First-principles data

Ti2MoC (C2/m, monoclinic) by rev-vdW-DF2 (remark: without LO-TO splitting) => maximum zone-center phonon frequency (no LO-TO splitting) 646 cm⁻¹